crystal	system	method	remark	result
melt-quenched amorphous Si$_{40}$N$_{40}$O$_{20}$	C-on-O substitution, mean value for the sites sampled	HSE06	this method missed its lab check in oxides; a learned potential made the glass	ε$_{vert}$(+2→+1) − E$_{VBM}$ 2.50 eV; E$_c$ − E$_{vert}$(+2→+1) 2.17 eV; ε$_{vert}$(+1→0) − E$_{VBM}$ 2.86 eV; E$_c$ − E$_{vert}$(+1→0) 1.82 eV; ε$_{vert}$(0→-1) − E$_{VBM}$ 3.89 eV; E$_c$ − E$_{vert}$(0→-1) 0.81 eV
melt-quenched amorphous Hf$_{0.41}$Al$_{0.39}$Si$_{0.2}$O$_{0.81}$N$_{0.663}$	-	r²SCAN+rVV10	a learned potential made the glass	⟨Z*⟩ of Al 2.91 e; ⟨Z*⟩ of Hf 4.58 e; ⟨Z*⟩ of N -2.74 e; ⟨Z*⟩ of O -2.29 e; ⟨Z*⟩ of Si 3.29 e
melt-quenched amorphous 33.8La$_2$O$_3$-46.2WO$_3$-20Nb$_2$O$_5$ (mol%)	-	r2SCAN	a learned potential made the glass	static dielectric constant ε$_0$ 17.234
amorphous B55H23N16C6 at 2.103 g/cm³	-	r²SCAN with HSE06's shift	a learned potential made the glass; this method failed a lab check: refractive index	index of refraction at 633 nm 2.683
melt-quenched amorphous 66.7Ta$_2$O$_5$-21.7HfO$_2$-11.7SiO$_2$ (mol%)	-	r²SCAN+rVV10	a learned potential made the glass	density 7.43 g/cm3
melt-quenched amorphous Si$_{10}$B$_{75}$N$_{15}$ (2.677 g/cc)	-	r²SCAN+rVV10	a learned potential made the glass; this method failed its lab check; its conductivities tend to be low	κ$_{AF}$ at 100 K 0.452 W m-1 K-1; κ$_{AF}$ at 150 K 0.776 W m-1 K-1; κ$_{AF}$ at 200 K 1.05 W m-1 K-1; κ$_{AF}$ at 250 K 1.26 W m-1 K-1; κ$_{AF}$ at 400 K 1.64 W m-1 K-1; κ$_{AF}$ at 500 K 1.77 W m-1 K-1
amorphous Ge48S37Se15	-	r²SCAN with HSE06's shift	a learned potential made the glass	index of refraction at 1550 nm 3.103
melt-quenched amorphous 94.7SiO$_2$-5.3La$_2$O$_3$ (mol%)	-	r²SCAN+rVV10	a learned potential made the glass; the cells have voids	harmonic c$_V$ at 500 K 0.832 J/(g K); harmonic c$_V$ at 600 K 0.885 J/(g K)
melt-quenched amorphous 57ZrO$_2$-33BaO-10TiO$_2$ (mol%)	-	r²SCAN+rVV10	a learned potential made the glass; this method failed its lab check; its conductivities tend to be low	κ$_{AF}$ at 100 K 0.360 W m-1 K-1; κ$_{AF}$ at 150 K 0.481 W m-1 K-1; κ$_{AF}$ at 200 K 0.568 W m-1 K-1; κ$_{AF}$ at 250 K 0.628 W m-1 K-1; κ$_{AF}$ at 400 K 0.722 W m-1 K-1; κ$_{AF}$ at 500 K 0.751 W m-1 K-1
melt-quenched amorphous 89HfO$_2$-11BaO (mol%)	-	r²SCAN+rVV10	a learned potential made the glass	clamped-ion relative permittivity 4.13; static dielectric constant ε$_0$ 18.8
melt-quenched amorphous Si$_{21}$Ag$_{15}$Te$_{56}$Se$_8$	-	r²SCAN+rVV10	a learned potential made the glass; this method failed its lab check; its conductivities tend to be low	κ$_{AF}$ at 600 K 0.146 W m-1 K-1
melt-quenched amorphous As$_{37}$Ge$_{23}$Te$_{40}$	-	r²SCAN with HSE06's shift	a learned potential made the glass	index of refraction at 1550 nm 4.252